4H-silver in P63/mmc by r²SCAN + SOC + Boltzmann transport => electron mean free path λ along a at 295 K, from the ρλ product and the phonon-limited resistivity 43.2 nm, c-axis electron mean free path at 295 K, ρλ/ρph 46.6 nm, λe along a (current-weighted, T = 295 K) 45.1 nm, λe along c (current-weighted, T = 295 K) 47.6 nm
low quartz (silica), substitutional Cu on the Si site, charge 0, spin 3/2, about C2 symmetry, nucleus: Cu with 4 O at 1.78 to 1.79 Å, part of the defect and with the most spin by DD-PBE0 on HSE06 geometries (remark: transition-metal guests' couplings missed their lab check; the orbital term is left out, and may be large) => dipolar ⁶³Cu hyperfine coupling A_dip (A∥ = A_iso + 2A_dip) 13.2 MHz
Zr(NMe2)4 adsorbed on Si0.5Ge0.5(100), with OH on each dimer's Si and H on its Ge, on alternate sides of the row, adsorbed as the whole molecule, 0.82 per square nanometre by HSE06-D3//r²SCAN+rVV10 (remark: not checked against measurements; one random arrangement of the alloy; at best metastable, as a reacted form is lower in r2SCAN+rVV10) => electronic adsorption energy ΔE_ads, exothermic negative -1.31 eV
180° ferroelectric domain wall lying in the (10-10) plane of wurtzite CuBr, IDB* zigzag inversion domain boundary, +3% biaxial strain perpendicular to the c axis by r²SCAN+rVV10 => average copper bond length within a domain 2.458 Å, d_mean(Cu) at the domain wall 2.465 Å, average Cu bond length at the saddle point of domain-wall motion 2.464 Å
gaseous La(OH)2, name: dihydroxolanthanum by ωB97X-D3(BJ) => stockholder (Hirshfeld) charge on La 0.65 e, Hirshfeld group charge of each hydroxido ligand -0.33 e, Hirshfeld ρs(La) 0.98, Hirshfeld Nα − Nβ for each hydroxo ligand 0.01
a-SiC:H with 42 at.% H (modeled as Si40C44H60), one CO molecule, at rest in the lowest-energy site of one cell, centered 2.43 Å from the nearest atom of the pristine glass, shortest contact C–H 2.40 Å by r²SCAN+rVV10 (remark: the glass is a bond-switching model; for the intact gas, which may also react with the glass) => molecular Bader charge -0.04 e, bond length of the molecule 1.138 Å, maximum host-atom displacement 0.11 Å, strain energy of the glass network 0.01 eV
HZO (HfZrO4) in Pc, substitutional Si on the Hf site, polar orthorhombic phase, Hf and Zr in alternate (001) planes, charge -1, spin 1/2, about C1 symmetry, nucleus: O with 1 Si at 1.69 Å and 2 Zr at 2.09 to 2.27 Å, 1.69 Å from the atom with the most spin by r²SCAN on HSE06 geometries => ¹⁷O NQCC -3.33 MHz, integrated spin magnetization in the atom's Voronoi volume 0.037 electrons
gaseous Al2Cl6, name: aluminium trichloride dimer by binary-encounter-Bethe (BEB) theory on Hartree-Fock orbitals with an ωB97M-V threshold (remark: not checked against measurements) => σ_max (total electron-impact ionization) 21.5 Å², electron energy at the peak of the ionisation cross section 72 eV
silicon (Si), Fe interstitial defect, charge +1, spin 3/2, about C3v symmetry, nucleus: Si with 4 Si at 2.33 to 2.39 Å and 1 Fe at 2.47 Å, 2.47 Å from the atom with the most spin by HSE06 (remark: the isotropic part lacks core polarization) => ²⁹Si isotropic hyperfine coupling constant 5.09 MHz, anisotropic part b of the silicon-29 hyperfine interaction (where A∥ = a + 2b) 0.97 MHz
the gas-phase dissociation Ir(C2H4)(CO) → Ir(C2H4) + CO by CCSD(T)//ωB97X-D3(BJ) (remark: not checked against measurements) => bond dissociation energy D_0 2.26 eV
amorphous multicomponent oxide with In, Ga and Zn cations in a mole ratio of 1:1:2, Zn atom (bonded to 4 O at 1.91 to 2.03 Å), pristine, quenched model 5 by HSE06 on r²SCAN geometries (remark: such values missed their lab check; a learned potential made the glass) => ⁶⁷Zn NMR quadrupolar coupling parameter C_Q 18.3 MHz
a-InGaZnO4 cooled at a rate of 3 × 10¹² K/s, In atom (bonded to 5 O at 2.07 to 2.16 Å), pristine, quenched model 2 by r²SCAN (remark: such values missed their lab check, which had only other elements; a learned potential made the glass) => ¹¹⁵In quadrupolar coupling constant C_Q 147 MHz, quadrupole asymmetry parameter η 0.73
β-Ga2O3 (C2/m) with Si on 2.5% of the Ga sites (9.5×10²⁰ cm⁻³), periodic array of neutral dopants, site beside 4 O, at the undoped r2SCAN lattice, no spin-orbit coupling by LAK on r²SCAN geometries (remark: the same calculation in HSE06 missed its lab check) => height of the Fermi level above the valence band top 4.251 eV, shift of the absorption edge to higher energy 1.009 eV, electron conductivity effective mass 0.430 m₀, unscreened plasma energy ħω_p 1.75 eV
a-SiN:H ([H] = 20 at.%, cell composition Si44N62H26), reaction Si-N + HBr → Si-Br + H-N of one molecule with one Si-N bond, 2 typical bonds, averaged by PBE0-D3(BJ) on r²SCAN+rVV10 geometries (remark: the same calculation in r2SCAN+rVV10 missed its lab check on reaction energies; the glass is a bond-switching model; many such bonds gave no path; at some sites it includes a lasting rearrangement of the glass) => reaction energy ΔE referenced to the isolated molecule and the bare glass, negative if favorable -0.32 eV
the gas-phase dissociation AlH(NMe2)2 → AlH(NMe2) + NMe2 by ωB97M-V//ωB97X-D3(BJ) (remark: not checked against measurements) => bond dissociation energy D_0 3.99 eV
electron-impact dissociative attachment of MnO(OH) gas forming Mn(OH) and O⁻ by ωB97M-V//ωB97X-D3(BJ) (remark: not checked against measurements; spin-contaminated) => thermodynamic energy threshold E_thr at 0 K 2.68 eV
gallium nitride (GaN), complex formed by a Ga vacancy and substitutional Al on the Ga site, charge -2, spin 1/2, about C1 symmetry, nucleus: Ga with 4 N at 1.92 to 1.95 Å, 1.93 Å from the atom with the most spin by DD-PBE0 on HSE06 geometries (remark: the isotropic part lacks core polarization) => Fermi contact term for ⁶⁹Ga -92.2 MHz, ⁶⁹Ga anisotropic hyperfine parameter b (A∥ = a + 2b) 3.16 MHz
the gas-phase dissociative electron attachment e⁻ + SnMe2Et → SnMeEt + CH3⁻ by B2GP-PLYP-D3(BJ)//ωB97X-D3(BJ) (remark: not checked against measurements) => thermodynamic energy threshold E_thr at 0 K 1.64 eV
aqueous cleavage of the Si-Sb bond of SiH2(OH)-SbH2 (a cluster model of antimony-doped silicon) by OH⁻, 3 extra explicit H2O, [etchant] = 1 M, direct, adduct-free alternative to the lowest pathway found by r²SCAN-D4/SMD//B3LYP-D4 (remark: this method missed its lab check) => overall free-energy barrier ΔG‡ (25 °C, largest climb from the reactants or any earlier minimum) 61.0 kJ mol⁻¹
the gas-phase reaction Sc(NEtMe)3 + NH3 → Sc(NH2)(NEtMe)2 + HNEtMe by transition-state theory on PBE0-D3(BJ) (remark: not checked against measurements; the saddle lies below the separated products; the reactants first form a complex; the barrier from the reactants' complex may be much higher; at the collision or kT/h limit) => log10 of the rate per molecule in s⁻¹ at a co-reactant partial pressure of 100 Pa and 400 °C 6.9
Al-doped In2O3 (Ia-3, 4.8×10²⁰ cm⁻³, 1.56% of In sites substituted), neutral dopants periodically arranged on sites of symmetry -3 with 6-fold oxygen coordination, undoped lattice constants from r2SCAN, SOC omitted by LAK on r²SCAN geometries (remark: not checked against measurements; another form is close in energy, and other methods may prefer it) => impurity potential seen by electrons 0.99 eV from EC at a crystal momentum transfer of 0.54 Å⁻¹ (rms matrix element × V_cell) 38 eV Å³
amorphous multicomponent oxide with In, Ga and Zn cations in a mole ratio of 2:1:2, Zn atom (bonded to 4 O at 1.93 to 1.97 Å), pristine, quenched model 3 by LAK on r²SCAN geometries (remark: such values missed their lab check; a learned potential made the glass) => ⁶⁷Zn NMR quadrupolar coupling parameter C_Q 16.9 MHz
an O vacancy near the interface of Al2O3 on GaN(0001), 1.1 Å into the amorphous Al2O3 from interface 2, the N face, (000-1), of GaN against Al2O3, at a site bonded to 3 Al by HSE06 (remark: one site in one model; the defect moves or rebonds away from this site; this method missed its lab check) => a_iso (69Ga, atom with the most spin, q = -1) 1890.9 MHz
amorphous multicomponent oxide with In, Ga and Zn cations in a mole ratio of 4:2:3, O atom (bonded to 1 Ga and 2 Zn at 1.85 to 1.93 Å), pristine, quenched model 2 by r²SCAN (remark: such values missed their lab check; a learned potential made the glass) => ¹⁷O quadrupole coupling constant (C_Q) 5.87 MHz, quadrupole asymmetry parameter η 0.76
H-precovered Si0.75Ge0.25(001)-(2×1), reaction site excepted, under −1.0% epitaxial strain to match Si, reaction Ge2H6(g) → GeH3* + GeH3* (dissociative adsorption) at the two atoms of one dimer (bare Ge and bare Ge), 2.36 nm² slab cell by transition-state theory on HSE06-D3(BJ)//r²SCAN+rVV10 (remark: r2SCAN+rVV10 missed its lab check on barriers; one random arrangement of the alloy) => log10 of the rate coefficient in s⁻¹ for crossing the barrier out of the adsorbed state at 800 °C 8.4, log10 of the rate coefficient in s⁻¹ for crossing the barrier out of the adsorbed state at 1000 °C 9.0
isolated neutral As–Te atom pair, lowest-energy electronic solution found, vs. two non-interacting atoms by scalar-relativistic PBE0 (remark: not checked against measurements) => pair interaction energy at an interatomic distance of 1.4 Å 35.78 eV, pair interaction energy at an interatomic distance of 1.5 Å 22.77 eV, pair interaction energy at an interatomic distance of 1.6 Å 13.77 eV, pair interaction energy at an interatomic distance of 1.8 Å 3.426 eV, pair interaction energy at an interatomic distance of 2 Å -1.072 eV, pair interaction energy at an interatomic distance of 2.2 Å -2.657 eV
corundum (alumina), substitutional Re on the Al site, q = +1, 3 unpaired spins by PBEsol (partly with r²SCAN force constants) + T-matrix (remark: not checked against measurements; the defect's scattering is probably a little low; a weak resonance can come from the cell's size; leaves out scattering by the defect's spin or reorientation) => phonon frequency at the scattering resonance 4.0 THz
TiF4(ads) + AlI3(ads) → AlFI3(ads) + TiF3(ads) on Al-terminated γ-TiAl(110) by rev-vdW-DF2 (remark: a reactant or product has no intact minimum) => breaking Ti-F bond distance at the TS 2.63 Å, transition-state F–Al distance for the bond being formed 2.33 Å, magnitude of the TS imaginary frequency with the slab atoms held fixed 74 1/cm, net adsorbate charge at the transition state from Bader analysis -2.95 e
HCN → CH + N (gas phase), parent molecule: hydrogen cyanide by PBE0-D3(BJ)//ωB97X-D3(BJ) (remark: not checked against measurements) => bond dissociation energy D_0 9.62 eV
gaseous Ru(NMe2)2, name: bis(dimethylamido)ruthenium by ωB97M-V//ωB97X-D3(BJ) (remark: a ground state's spin is unsure) => energy change of the anion on relaxation from the neutral geometry -0.24 eV
polar o-ZrO2 with 6.25% of the cations replaced by Al and 1.56% of the O sites left vacant as compensation, (111)-oriented film at +1% epitaxial strain, biaxial, one Zr30Al2O63 special quasirandom structure, uniform switching through the Pbcm phase, oxygen ions passing through the cation planes by r²SCAN+rVV10 (remark: this method missed its lab check; real films switch at far lower fields) => homogeneous-switching coercive field from the path's steepest slope, forward 16.2 MV/cm, backward intrinsic coercive field (maximum-slope estimate from the switching path) 13.5 MV/cm
a-GaZnO (Ga:Zn = 1:1), Ga atom (bonded to 4 O; 2.48 Å from the defect) at interstitial H (charge -1; as a hydroxyl; nearest metals Ga at 2.5 Å, Ga at 2.5 Å, Zn at 2.5 Å, Zn at 2.6 Å and Zn at 2.8 Å) by HSE06 on r²SCAN geometries (remark: such values missed their lab check; a learned potential made the glass; metals trap two of the electrons, and in HSE06 such forms are almost never as stable as charge +1) => ⁷¹Ga quadrupole coupling constant (C_Q) -19.3 MHz